Computed values

crystal & space group & case & method & theoretical band gap [eV] \\
\hline
Mn1 Sn2 Y6 (10$\bar{1}$0) & P$\bar{6}$2m, #189 & 7.0 Å thick film & HISS & 0.00 \\
Al1 In1 Se2 (001) & C2/c, #15 & 12.3 Å thick film & HSE06 & 1.64 \\
Co5 Ga1 & C2/m, #12 & - & v2-sregTM & 0.00 \\
YNiZn3 & P21/m & - & HISS & 0.00 \\
Rh1 Sn1 Zn1 & F$\bar{4}$3m, #216 & - & HSE06 & 0.00 \\
Mo6 Pb1 Rh1 & Pm$\bar{3}$, #200 & - & LDA & 0.00 \\
Al1 Ga2 Mg3 (010) & Ibam, #72 & 21.3 Å thick film & rev-vdW-DF2 & 0.00 \\
Fe2 Ni1 Pd3 (100) & C2/m, #12 & 15.8 Å thick film & BEEF-vdW & 0.00 \\
In5 Ta1 Ti6 (010) & Cmmm, #65 & 19.7 Å thick film & PBEsol & 0.00 \\
Ge1 Te4 Ti1 & Cmc2$_{1}$, #36 & two-dimensional crystal, thickness of 2 layers & BEEF-vdW & 0.38 \\
As1 B3 N1 P1 & Cm, #8 & - & HSE06 & 0.00 \\
Hf1 Se4 Ta1 Te2 Zr1 & Cm, #8 & - & r²SCAN+rVV10 & 0.00 \\